We ran DFT-LDA on ordered Sn0.5Ge3.5C (I-4m2) (+2% biaxial strain in the (100) plane) (remark: doubtful) and found that its DOS near EF (about ±0.2 eV) is 0.209 states/eV per atom. When ordered HgS0.8Se0.2 (I4/mmm) is calculated with hybrid DFT (HSE06), the DOS near EF (about ±0.2 eV) is 0.259 states/eV per atom. When Zr4NiCu (I422) is calculated with hybrid DFT (HSE06), the DOS near EF (about ±0.2 eV) is 0.700 states/eV per atom. When V5Mo3 (Pmm2) (on the lattice of Ti5Mo3) is calculated with DFT (PBEsol), the DOS near EF (about ±0.2 eV) is 1.299 states/eV per atom. We ran rev-vdW-DF2 on CoPtGe2Si2 (R-3m) and found that its DOS near EF (about ±0.2 eV) is 0.246 states/eV per atom. When As2 Ba1 Cr1 Ni1 (I-4m2) (+2.4% biaxial strain in the (100) plane) is calculated with TASK (remark: doubtful), the DOS near EF (about ±0.2 eV) is 0.479 states/eV per atom, the spin polarization near the Fermi level is 99.03 % and the maximum local spin moment is 3.433 Bohr magnetons. When Ir1 Rh3 (Pmmm) is calculated with WC, the DOS near EF (about ±0.2 eV) is 1.221 states/eV per atom and the average vF is 4.358 10⁵ m/s. We ran LDA+SOC on Ti2Mg (I4/mmm) and found that its DOS near EF (about ±0.2 eV) is 0.624 states/eV per atom and its average vF is 2.700 10⁵ m/s. We ran BEEF-vdW on Ir1 Ni1 Sr1 Zn1 (R3m) and found that its DOS near EF (about ±0.2 eV) is 0.604 states/eV per atom and its average vF is 3.319 10⁵ m/s. We ran DFT (r2SCAN) on Al1 Cu6 Zn1 (P-6m2) and found that its DOS near EF (about ±0.2 eV) is 0.306 states/eV per atom. When In2GaAs2Sb (P3m1) (-0.8% uniaxial strain along [0001]) is calculated with DFT (r2SCAN), the DOS near EF (about ±0.2 eV) is 0.047 states/eV per atom, the total energy per atom referenced to zero strain is 0.563 meV per atom and the uniaxial normal stress (compression negative) is -0.780 GPa. When La1 O4 Pd1 (P-1) is calculated with DFT (r2SCAN) (remark: doubtful: the cells may be in different spin or electronic states, so their differences needn't come from the stated change), the DOS near EF (about ±0.2 eV) is 0.622 states/eV per atom. When Cd1 La1 Mg1 Sc1 (F-43m) is calculated with r2SCAN+D3(BJ), the DOS near EF (about ±0.2 eV) is 1.114 states/eV per atom and the average vF is 2.687 10⁵ m/s. We ran SCAN on FeIr7 (Fm-3m) (remark: not the ground state; doubtful) and found that its DOS near EF (about ±0.2 eV) is 0.740 states/eV per atom. We ran DFT (PBEsol) on TiPTe (Immm) and found that its DOS near EF (about ±0.2 eV) is 0.110 states/eV per atom, its G_VRH is 87.74 GPa, its VRH Young's modulus is 206.3 GPa, its Voigt-Reuss-Hill Poisson ratio ν_VRH is 0.176, its polycrystalline P-wave velocity is 5.957 km s⁻¹ and its aggregate shear-wave velocity VS is 3.737 km s⁻¹. We ran PBEsol+SOC on Fe5 Ga1 (Cmmm) (-1.6% biaxial strain in the (001) plane) and found that its DOS near EF (about ±0.2 eV) is 0.799 states/eV per atom, its maximum local spin moment is 2.404 Bohr magnetons and its largest single-atom μ_orb (magnitude) is 0.063 Bohr magnetons.